First-principles data

Q: What does RPBE give for ordered In0.25Ga0.75N (P3m1) (fixed InAl3N4 cell)?
A: The hole effective mass (harmonic mean over directions) is 0.488 m0.

Task: estimate the MACE-MPA-0 (machine-learned potential) result for PtGe3Se2Te2 (C2/m) (remark: without LO-TO splitting).
Answer: highest optical phonon frequency at Γ 157 cm⁻¹

Task: estimate the DFT-PBE result for lutetium tantalate (Cmmm).
Answer: formation energy per atom -3.2 eV per atom

Q: What does DFT-r2SCAN give for Al3Zr4C6 (P6_3/mmc) (external pressure of 2.5 GPa)?
A: The lattice parameter a is 3.336 Å, the c is 32.90 Å, the calculated density is 5.426 g/cm³, the ⟨dNN⟩ is 2.161 Å, the smallest first-neighbour distance of carbon is 1.926 Å and the longest C–neighbour distance in the first coordination sphere is 2.391 Å.

Q: What does DFT-PBEsol give for Sn4PbTe5 (I4/mmm) (under uniaxial strain of +2% in the [100] direction)?
A: The volume per atom is 32 Å^3/atom.

Q: What does PET-OMAD-S+D3(BJ) (machine-learned potential) give for ordered Ga0.6Al0.4P0.6As0.4 (R3m)?
A: The formation energy per atom is -0.4 eV per atom.

Q: What does PET-OMat-S (machine-learned potential) give for CoAg3Cu2Sn6 (P-3m1) (+3% uniaxial strain along [11-20], other dimensions held)?
A: The total energy per atom referenced to zero strain is 4.632 meV per atom and the uniaxial stress σ (positive in tension) is 2.284 GPa.

Task: estimate the MACE-MPA-0 (machine-learned potential) result for a sheet of HfSe2 (+0.8% uniaxial strain in its plane, at right angles to a shortest lattice vector).
Answer: total energy per atom referenced to zero strain 0.521 meV per atom and uniaxial membrane stress (negative in compression) 0.496 N/m

Task: estimate the DFT-PBE result for HgLi2GeO4 (C222_1) (under uniaxial strain of -1.5% in the [010] direction).
Answer: calculated minimum vertical band gap 1.660 eV

Q: What does DFT (LDA) give for L21 AlCu2Zr?
A: The density of states within about 0.2 eV of the Fermi energy is 0.323 states/eV per atom and the average vF is 7.021 10⁵ m/s.

Q: What does DFT-PBE give for Al5Cu5Ru2 (R3) (ε_biax = -2% in the (0001) plane)?
A: The density of states within about 0.4 eV of the Fermi energy is 0.430 states/eV per atom, the total energy per atom referenced to zero strain is 9.174 meV per atom and the direction-averaged in-plane stress σip (positive for tension) is -5.586 GPa.

Q: What does DFT (LDA) give for Zn4PbSe5 (Imm2)?
A: The formation energy per atom is -0.5 eV per atom.